- LiRh2Ge (space group Fm-3m): r²SCAN theoretical band-gap energy 0.0 eV
- beta-TeO2 (space group Pbca): r2SCAN+D4 sliding energy barrier 12.75 meV Å⁻², sliding energy barrier (higher value if there are two interlayer gaps) 12.75 meV Å⁻²